First-principles data

According to PBEsol, an ordered monolayer of NbOI2-type NbOClI with alternating Cl and I bridges whose metals pair up across Cl (uniform switching path, fixed lattice constants) (remark: not checked against measurements) has an Eb for polarization reversal of 3.13 meV per 8-atom cell.